Formula	Symmetry	System	observed	Method	Result
SrCu₂GeS₄	I-42m	-	SrCu2GeS4 (trigonal): density 4.12 g/cm³ (calculated from X-ray cell)	DFT-r2SCAN	crystal density 4.23 g cm⁻³; energy above the lowest-energy combination of other phases 48 meV per atom; cohesive energy (E_coh) 4.06 eV/atom
Fe₃₂O₃₅ (iron oxide)	P1	-	-	r2SCAN+U	crystal density 5.55 g cm⁻³; energy above the lowest-energy combination of other phases 47 meV per atom
CuTa₂S₄ (copper tantalum sulfide)	P3m1	-	-	r2SCAN+rVV10	crystal density 7.47 g cm⁻³; energy above the lowest-energy combination of other phases 30 meV per atom; cohesive energy (E_coh) 5.80 eV/atom; DOS(EF) 0.31 per eV per atom
C16H15N3	P-1	-	-	r2SCAN+D4	crystal density 1.37 g cm⁻³; energy above the lowest-energy combination of other phases 171 meV per atom
ScInTe₃ (scandium indium telluride)	Cmc2₁	-	-	optB86b-vdW	crystal density 5.52 g cm⁻³; energy above the lowest-energy combination of other phases 23 meV per atom
Au₂I₃Cl	P-1	-	-	r2SCAN+rVV10	crystal density 6.67 g cm⁻³; energy above the lowest-energy combination of other phases 28 meV per atom; cohesive energy (E_coh) 2.33 eV/atom
ScNb₂O₆ (scandium niobium oxide)	P4₂/mnm	-	-	DFT-r2SCAN	crystal density 5.07 g cm⁻³; energy above the lowest-energy combination of other phases 49 meV per atom; cohesive energy (E_coh) 6.87 eV/atom; DOS(EF) 0.20 per eV per atom
Heusler Fe₂VAl	-	-	-	DFT-r2SCAN	crystal density 6.96 g cm⁻³; energy above the lowest-energy combination of other phases -43 meV per atom; cohesive energy (E_coh) 4.66 eV/atom
V₅GaC₂ (vanadium gallium carbide)	Amm2	spin polarisation off	-	DFT-r2SCAN	crystal density 6.23 g cm⁻³; cohesive energy (E_coh) 5.65 eV/atom; DOS(EF) 0.49 per eV per atom
ZrIrSi (zirconium iridium silicide)	Pnma	-	-	DFT-r2SCAN	crystal density 10.75 g cm⁻³; energy above the lowest-energy combination of other phases -117 meV per atom; cohesive energy (E_coh) 7.03 eV/atom; DOS(EF) 0.57 per eV per atom
Ga₂GeTe	I-42d	-	-	r2SCAN+rVV10	crystal density 5.39 g cm⁻³; energy above the lowest-energy combination of other phases -15 meV per atom; cohesive energy (E_coh) 3.38 eV/atom
RbCaPS₄	P2₁/m	-	-	DFT-r2SCAN	crystal density 2.57 g cm⁻³; energy above the lowest-energy combination of other phases -48 meV per atom; cohesive energy (E_coh) 3.91 eV/atom